Simulation summary

When the nearest metal to an H on metal at an O vacancy holding one H (charge -1; with two electrons trapped on metals) in am-InGaZnO4 is calculated with HSE06 ΔSCF on r2SCAN geometries (remark: not checked against measurements; a learned potential made the glass; most sites may ionize in a larger cell; some sites aren't minima in HSE06; some sites include a lasting rearrangement of the glass; most sites are probably less stable than at charge +1), the scatter (1σ) of the core-level Ga 2p binding-energy shift (over 24 sites where that is Ga) is 0.22 eV.

We ran HISS on Ca on Sn's site in rutile SnO2 [P42/mnm] (net spin 2 μB at charge 0 and 1 μB at charge -1) (remark: such values missed their lab check) and found that its emission width at 0 K (electron capture at charge 0) is 0.55 eV.

We ran HSE06 on the (Hf_Al–Hf_Al) defect complex in 2H-AlN (charge 0, spin 1, about Cs symmetry, nucleus: Al with 4 N at 1.88 to 1.91 Å, 3.04 Å from the atom with the most spin) (remark: the ground state is unsure; the isotropic part lacks core polarization) and found that its isotropic ²⁷Al hyperfine coupling a is 2.45 MHz and its axial ²⁷Al hyperfine coupling b (A∥ = a + 2b) is 2.23 MHz.

We ran HISS on an O vacancy with added H near the interface of amorphous Hf0.5Zr0.5O2 on amorphous SiO2 (1.2 Å into the amorphous Hf0.5Zr0.5O2 from interface 1) (remark: one site in one model; a nearby site is lower; a lower state of another sort isn't counted; a lower structure may be missing; the passivant doesn't stay bonded at the defect; includes a wider rearrangement of the stack; not checked against measurements) and found that its binding energy (positive if bound) relative to a free H atom (Fermi level at the VBM of amorphous Hf0.5Zr0.5O2) is 6.40 eV and its binding energy (positive if bound) relative to a free H atom (Fermi level at mid-gap of amorphous Hf0.5Zr0.5O2) is 3.35 eV.

We ran rev-vdW-DF2 on NH3* on Al/Cu-terminated θ-CuAl2(101) (periodic surface cell of 1.41 square nanometres) (remark: not checked against measurements) and found that its mean adsorption energy per adsorbate (negative if bound) (0.7 per nm²) is -0.86 eV, its mean adsorption energy per adsorbate (negative if bound) (2.8 per nm²) is -0.73 eV, its mean adsorption energy per adsorbate (negative if bound) (4.3 per nm²) is -0.68 eV, its mean adsorption energy per adsorbate (negative if bound) (5.7 per nm²) is -0.54 eV and its mean adsorption energy per adsorbate (negative if bound) (6.4 per nm²) is -0.46 eV.

We ran HSE06 on r2SCAN geometries on a Zn atom (with a share of the trapped electrons; neighbours O at 1.97, 2.03 and 2.12 Å; nearest metal Zn at 2.53 Å; 1.76 Å from the defect) at an O vacancy holding one H (charge -1; as H on metal; the missing O was bonded to 1 In, 1 Ga and 2 Zn; nearest metals Zn at 1.6 Å, Zn at 1.8 Å, Ga at 2.2 Å, In at 2.3 Å and Zn at 2.6 Å) in amorphous phase of In-Ga-Zn-O with 1:3:6 cation stoichiometry (remark: such values missed their lab check; a learned potential made the glass; it may ionize in a larger cell; metals trap two of the electrons, and in HSE06 such forms are almost never as stable as charge +1; the sign means little, as η is near 1) and found that its quadrupole coupling C_Q of ⁶⁷Zn is 21.2 MHz and its field-gradient asymmetry η is 1.

When an O atom (bonded to 1 Ga and 3 Zn; 2.91 Å from the defect) at an O vacancy with one H 3.5 Å away (charge -1; as H on metal; the missing O was bonded to 1 In, 1 Ga and 1 Zn; the metals nearest to the vacant site are Zn at 1.7 Å, In at 1.9 Å, In at 2.4 Å, Zn at 3.3 Å and In at 3.4 Å) in amorphous phase of In-Ga-Zn-O with 2:1:2 cation stoichiometry is calculated with r2SCAN (remark: not checked against measurements; a learned potential made the glass; it may ionize in a larger cell; metals trap two of the electrons, and in HSE06 such forms are almost never as stable as charge +1; without the cell's charged background, about 0.2 eV higher per unit of positive charge; with the core hole its sign may differ), the initial-state O 1s binding-energy shift (relative to its element's mean in the defect-free film) is 0.47 eV and the initial-state O 1s binding-energy shift (relative to the same atom without the defect) is -0.04 eV.

When Nb_4 cluster on monolayer MoTe2 (most stable configuration found, no reaction with the surface) is calculated with r2SCAN+rVV10 (remark: this method missed its lab check), the energy per atom relative to the bulk metal is 2.84 eV and the binding energy per atom against free atoms (positive if bound) is 3.92 eV.

We ran r2SCAN ΔSCF on r2SCAN+rVV10 geometries on a Cl atom (bonded to Cl, and to Ga of the surface) of intact adsorbed Cl2 on pristine In0.5Ga0.5As (110) facet (adsorbate coverage of 0.69 per nm²) (remark: its lab check passed, but had no case like this; the alloy is an ordered stand-in; at best metastable, as a reacted form is lower; less sure, as electrons probably drifted into a level that the hole pulls down) and found that its core-level Cl 2p3/2 binding energy (from the vacuum level of the adsorbate-free surface, calibrated to one measured line) is 203.76 eV.

When Σ3 [1-10] asymmetric tilt grain boundary with (11 11 -1)/(115) boundary planes in fcc Ir is calculated with r2SCAN (remark: this method missed its lab check), the grain boundary energy is 1.186 J/m².

When an O atom (bonded to 3 Ga at 1.83 to 1.91 Å) in amorphous In-Ga-Zn oxide (In:Ga:Zn = 1:2:1) (defect-free, quenched sample 7) is calculated with r2SCAN with semicore states (remark: such values missed their lab check; a learned potential made the glass), the quadrupole coupling C_Q of ¹⁷O is 5.77 MHz.

When a Zn atom (bonded to 4 O at 1.93 to 2.00 Å) in amorphous In-Zn oxide (In:Zn = 1:5) (defect-free, quenched sample 5) is calculated with LAK on r2SCAN geometries (remark: such values missed their lab check; a learned potential made the glass), the quadrupole coupling C_Q of ⁶⁷Zn is -16.6 MHz.

When the reaction Hf-O + H2 → Hf-H + H-O of one molecule with one Hf-O bond in La2Hf2O7 in non-crystalline form (at one 1.98 Å bond of the attacked HfO6 unit, selected for low transition-state energy, the leaving O bound to 1 Hf and 2 La at 106° and 128° from the bond) is calculated with PBE0-D3(BJ) on r2SCAN+rVV10 geometries (remark: a learned potential made the glass), the calculated gap of the cell at Γ (before the molecule comes) is 6.05 eV and the calculated gap of the cell at Γ (with the molecule beside it, before it reacts) is 6.09 eV.

When a C atom (in CHO2; bonded to H and 2 O) of reacted HCOOH (split into CHO2 (on In) and H (on O)) on (111)-oriented bixbyite In2O3 with a bare surface (adsorbate coverage of 0.56 per nm²) is calculated with r2SCAN ΔSCF on r2SCAN+rVV10 geometries (remark: not checked against measurements; other products may be lower), the initial-state part of the C 1s shift (relative to C bonded to H and 2 O in gaseous HCOOH) is 0.27 eV.

We ran a mean-field microkinetic model on RPBE//rev-vdW-DF2 (worse than guessing on published processes) on Ti5Si3-on-Ti5Si3(0001) thermal ALD (Si/Ti-terminated starting surface, Ti(C6H6)2 pulse then SiH2I2 pulse) (doses: 10 Pa for 2 s then 100 Pa for 10 s, with 5 s purges) (remark: this model missed its lab check; growth from the precursor alone may be false; the model has no sink for the precursor's carbon, so any that stays limits growth; etching; that may be false, as this functional puts deposition too far uphill; the amount may depend on the film's assumed reach; etching may be this functional's error) and found that its net Si growth per cycle (300 °C) is -4.8 atoms/nm² and its net Ti growth per cycle (300 °C) is -8.1 atoms/nm².

When an atomic Si adsorbate on the (111)-oriented surface of Cu [Fm-3m] (unreconstructed vicinal (332), close-packed B-type steps (triangular microfacet), terrace width 11.7 Å, one Si per 7.6 Å of step length, Si at a step site bound to 1 step-foot, 2 step-edge and 2 terrace Cu) is calculated with RPBE on rescaled PBEsol geometries (remark: not checked against measurements), the energy relative to its best terrace site is -0.75 eV.